With HSE06 hybrid DFT, we obtain for a Si dangling bond (backed by two Si and one O) with added O near the interface of HfO2/SiO2 on Si(001) (0.6 Å into the Si from interface 1, the upper (001) face of Si against SiO2) (remark: one site in one model; this method missed its lab check) a 17O isotropic hyperfine interaction at the main spin-bearing atom, charge state 0 of -13.7 MHz. With HSE06 hybrid DFT, we obtain for oxygen interstitial near the heterointerface of an amorphous SiO₂ film on amorphous InGaZnO₄ (in a-InGaZnO₄ 4.7 Å from interface 1, nearest neighbours 1 Ga + 1 In + 1 O when q = +2, 2 Ga + 2 In when q = -2) (remark: one site in one model; this method missed its lab check) a 17O isotropic hyperfine interaction at the main spin-bearing atom, charge state -1 of -45.8 MHz.